Formula, Symmetry, System, Method, Remark, Result, lab value
HgO₂, Pa-3, 5 GPa, GGA-PBEsol, -, lowest optical phonon frequency at Γ (imaginary shown as negative) 26.86 cm^-1, -
H₂SSr₂, I4/mmm, -, MS2, -, E_f -1.25 eV atom⁻¹, -
Rh2CdHg3, Cmmm, "+3% uniaxial strain along [010], other dimensions held", PET-OMat-S (machine-learned potential), -, E_strained − E_unstrained 6.066 meV atom⁻¹; uniaxial normal stress (compression negative) 3.305 GPa, -
AlSb, P6₃/mmc, "under biaxial strain of +2% in the (0001) plane, other dimensions fixed", HSEsol, -, theoretical bandgap 0.00 eV, "unstrained AlSb (zincblende, F-43m): band gap 1.6 eV (0 K)"
Fe₂InNb, Fm-3m, -, OFR2, -, volume per atom 13.9 Å3/atom, -
tilasite (AsCaFMgO₄), -, 4 GPa, r2SCAN meta-GGA, -, "lowest optical phonon frequency at Γ (imaginary shown as negative) 54.27 cm^-1; orientationally averaged electronic relative permittivity ε_r,∞ 2.845; long-wavelength refractive index n_∞ averaged over polarisation directions 1.687", "AsCaFMgO4 (tilasite, C2/c) at ambient pressure: refractive index 1.66 (single crystal, at 589 nm, single listed index)"
K₃LuO₈Ta₂, P-3m1, -, r2SCAN meta-GGA, -, "lowest optical phonon frequency at Γ (imaginary shown as negative) -27.55 cm^-1; orientationally averaged electronic relative permittivity ε_r,∞ 3.015; long-wavelength refractive index n_∞ averaged over polarisation directions 1.736; optical anisotropy Δn (n_e − n_o) 0.034", -
Fe₃Se₄V, P-43m, -, mBEEF, doubtful, volume per atom 22.9 Å3/atom, -
Sc₂SeTe, R-3m, -, GGA-PBEsol, -, lowest optical phonon frequency at Γ (imaginary shown as negative) 122.8 cm^-1, -
VFeP, P63/mmc, -, HSE06 hybrid DFT, -, E_f -0.13 eV atom⁻¹, -
HgMg₂Se₅Zn₂, I-4m2, 0.5 GPa, HSE06 hybrid DFT, -, theoretical bandgap 1.93 eV, -
OTa₆, C2/m, (001) plane strained biaxially by +2.4%, SevenNet-0 (machine-learned potential), -, lowest optical phonon frequency at Γ (imaginary shown as negative) 35.86 cm^-1, -
NOF, P212121, at 3 GPa, DD-r²SCANH, "doubtful: the cells may differ in a second way, such as a distortion that only some of them made, so their differences needn't come from the stated change", theoretical smallest direct gap 5.976 eV, -
HfMnRu₂, P4/mmm, in the NbMnRu₂ lattice, PBEsol+DMFT, -, maximum dynamically screened moment of a d shell in the paramagnetic state 3.394 Bohr magnetons; maximum instantaneous local moment of a d shell 3.609 Bohr magnetons, -
Ca3Zn2Ga, P4/mmm, -, MS-B86bl, -, N(E) within ~0.2 eV of E_F 0.530 states/eV per atom, -
OSc₂, P6₃mc, -, MS-PBEl, -, E_f -1.88 eV atom⁻¹, -
Y2LuAlS6, R3, on the lattice of Y2ScAlS6, r2SCAN meta-GGA, -, average nearest-neighbor distance ⟨d_NN⟩ 2.492 angstrom; average of the 6 shortest interatomic distances from the Lu site 2.639 angstrom, -
AlIn3S2Se4, P1, -, HSE06 hybrid DFT, -, theoretical bandgap 2.15 eV, -
AuGeLa₂, Amm2, -, GGA-PBEsol, -, E_f -0.81 eV atom⁻¹, -
N₂OTaY, Ima2, -, MACE-MPA-0 (machine-learned potential), -, E_f -1.98 eV atom⁻¹, -
C₆MoNb₂TaTi₂, C2, -, r2SCAN meta-GGA, -, E_f -0.74 eV atom⁻¹, -
Cr6AlGaN2, Fm-3m, -, optB88-vdW, -, E_f -0.33 eV atom⁻¹, -
O₄SnTi, I-4m2, (001) plane strained biaxially by +1.5%, GGA-PBEsol, without LO-TO splitting, highest Γ-point phonon frequency 726 cm^-1, -
NaBiHf2O6, R3, -, TASK, -, directionally averaged hole effective mass (harmonic mean) 4.116 m_0, -
In2SnS, R-3m, -, HSE03, -, volume per atom 25.4 Å3/atom, -
KO₂RbZn, I4mm, -, B3PW91, -, theoretical bandgap 3.82 eV, -
Ca₃N₂, P-3m1, (10-10) plane strained biaxially by -1.2%, SOGGA, -, lowest optical phonon frequency at Γ (imaginary shown as negative) 119.2 cm^-1, -
CuS, F-43m, -, DFT-LDA, -, E_f -0.35 eV atom⁻¹, "CuS (covellite, P63/mmc): formation enthalpy -53.1 kJ/mol, or -0.275 eV/atom (298.15 K)"
GaH₄InNa₂, Amm2, -, GGA-PBEsol, -, volume per atom 15.8 Å3/atom, -
CdEr₃N, Pm-3m, -, HISS, -, theoretical bandgap 0.00 eV, -
Be₃Se₂Te₄Zn₃, P1, -, r2SCAN meta-GGA, -, density 5.224 g/cm³; average nearest-neighbor distance ⟨d_NN⟩ 2.387 angstrom; cell parameter a 7.018 angstrom; lattice parameter b 7.021 angstrom; c lattice constant 7.036 angstrom; mean separation ⟨d⟩ between tellurium and its 4 closest neighbors 2.545 angstrom, -
GeOSr₃, Imma, -, r2SCAN meta-GGA, without LO-TO splitting, highest Γ-point phonon frequency 349 cm^-1, -